Simulation summary

According to PBE0-D3(BJ)/SMD//B3LYP-D4, the aqueous oxidation of the Si-Ge bond of Si(GeH3)2(OH)-GeH3 (a cluster model of SiGe) by H2O2 with HCl (3 further explicit waters, etchant at 1 mol/L, its parts already together, multistep oxidation) (remark: this method missed its lab check; the change with temperature is unreliable; a structure keeps a stray imaginary mode; ωB97M-V's barriers for Ge and SiGe are far above those from measured etch rates) has a log10 of the Eyring rate per bond in s⁻¹ (80 °C, 1 mol/L of preassociated etchant) of -3.7.
At the LAK on r2SCAN geometries level, an O atom (bonded to 2 Ga; to 3 Ga without the defect; 1.48 Å from the defect) at interstitial H (charge -1; as a hydroxyl; nearest metals Ga at 2.4 Å, Zn at 2.5 Å, Zn at 2.5 Å, Ga at 2.6 Å and Ga at 2.7 Å) in amorphous gallium zinc oxide with an atomic Ga:Zn ratio of 5:1 (remark: such values missed their lab check; a learned potential made the glass; metals trap two of the electrons; includes a lasting rearrangement of the glass) shows a quadrupole coupling C_Q of ¹⁷O of -4.38 MHz.